DFT results

| formula | symmetry | system | functional | remark | defect formation energy [eV] | experiment |
|---|---|---|---|---|---|---|
| ordered In₀.₂Ga₀.₈P | Cm, No. 8 | neutral Ga-site vacancy (site 3 of 4), 30-atom cell, from the pure elements | MACE-MPA-0 (machine-learned potential) | - | 3.0 | - |
| ordered GaTe₀.₅Se₀.₅ | - | neutral Ga-site vacancy (next to 1 Ga and 3 Te) in a sheet, 36-atom cell, from the pure elements | PET-OMat-S (machine-learned potential) | - | 2.2 | - |
| cristobalite-type BAsO4 | I-4 | neutral As vacancy, 30-atom cell, from the pure elements | PBEsol | - | 8.1 | - |
| Al₂Ga₃InN₆ | P3m1, No. 156 | neutral O interstitial defect, 36-atom cell, from the pure elements | PBE+D3(BJ) | doubtful: it includes the strain energy of another functional's geometry | 0.4 | - |
| ordered Sn₀.₅Ge₀.₅S₀.₂₅Se₀.₇₅ | Pm, No. 6 | neutral Se-site vacancy (site 4 of 6), 32-atom cell, from the pure elements | r2SCAN+rVV10 | - | 2.4 | - |
| anti-NiAs-type RhB | - | neutral B-site vacancy, 32-atom cell, B-rich | PBEsol | - | 0.8 | - |
| SbSI | Pnma, No. 62 | neutral Sb on the I site, 24-atom cell, from the pure elements | PBE+D3(BJ) | - | 2.6 | - |
| ordered In₀.₅Ga₀.₅Te | R3̄m, No. 166 | neutral Te-site vacancy, 28-atom cell, from the pure elements | r2SCAN | - | 1.6 | - |
| HfSi₂N₄ | Pm, No. 6 | neutral N-site vacancy (site 8 of 8), 28-atom cell, from the pure elements | PET-OMat-S (machine-learned potential) | - | 4.4 | - |
| MoN | P63/mmc | neutral O interstitial, 32-atom cell, N-rich | PBE | - | 2.7 | - |
| ordered In₀.₃₇₅Ga₀.₃₇₅Al₀.₂₅N | Cm, No. 8 | neutral Ga-site vacancy (site 2 of 3), 32-atom cell, from the pure elements | r2SCAN+D3(BJ)-ATM | doubtful: it includes the strain energy of another functional's geometry | 6.8 | - |
| B₃P₂As | I4̄m2, No. 119 | neutral B-site vacancy (next to 4 P), 30-atom cell, from the pure elements | PBEsol | doubtful | 3.8 | - |
| wurtzite MgTe | - | neutral H interstitial defect, 36-atom cell, Te-rich | r2SCAN | - | 2.4 | - |
| PbSiC2 | P3m1 | neutral Pb-on-Si antisite (site 1 of 2), 32-atom cell, from the pure elements | MACE-MPA-0 (machine-learned potential) | - | 2.9 | - |
| MgZnSe2 | P3m1 | neutral Mg interstitial, 36-atom cell, from the pure elements | LDA | doubtful: it includes the strain energy of another functional's geometry | 1.6 | - |
| ordered Mg₀.₅Zn₀.₅O | P3m1, No. 156 | neutral H interstitial defect, under -1.5% of biaxial strain in the (0001) plane, 36-atom cell, from the pure elements | PBE+D3(BJ) | doubtful: it includes the strain energy of another functional's geometry | 1.8 | - |
| Ga3P2As | P-4m2 | neutral Ga vacancy (site 3 of 4), 24-atom cell, from the pure elements | PBEsol | - | 4.3 | - |
| WMoN2 | P3m1 | neutral Mo-on-W antisite, under +1% of biaxial strain in the (0001) plane, 36-atom cell, from the pure elements | optB88-vdW | doubtful: it includes the strain energy of another functional's geometry | -0.5 | - |
| SnSSe | P3m1, No. 156 | neutral S-site vacancy (site 2 of 2), 24-atom cell, from the pure elements | PBE+D3 | doubtful: it includes the strain energy of another functional's geometry | 1.5 | - |
| ordered Cs₀.₂₅K₀.₇₅I₀.₂₅Br₀.₇₅ | Pm3̄m, No. 221 | neutral Cs-site vacancy, 32-atom cell, from the pure elements | PW91 | doubtful: it includes the strain energy of another functional's geometry | 4.7 | - |
| monoclinic HfO2 | P21/c | neutral O vacancy (3-fold site), 24-atom cell, Hf-rich | PET-OMat-S+D3(BJ) (machine-learned potential) | - | 1.2 | - |
| bcc V | - | neutral monovacancy, 32-atom cell, from the pure elements | PBEsol | - | 2.5 | V (bcc, Im-3m): vacancy formation energy = 2.2 eV |
| InAlP2 | P-4m2 | neutral P-on-Al antisite, 32-atom cell, from the pure elements | r2SCAN+rVV10 | - | 3.5 | - |
| Zn3SSe2 | P3m1 | neutral Cu interstitial, 24-atom cell, from the pure elements | PET-OMat-S+D3(BJ) (machine-learned potential) | - | 2.2 | - |